Computed values

* HfTiS2Se2 in C2/m: r2SCAN (remark: doubtful: it includes the strain energy of another functional's geometry) formation enthalpy -1.54 eV per atom
* Cu₃Ag₂Ta in P4mm: r2SCAN length of lattice vector a 2.810 Å, unit cell dimension c 11.00 Å, density 11.23 g cm⁻³, mean nearest-neighbor separation 2.619 Å, shortest Ag–neighbor distance in the first coordination shell 2.702 Å, longest Ag–X distance (X = first-shell neighbor) 3.273 Å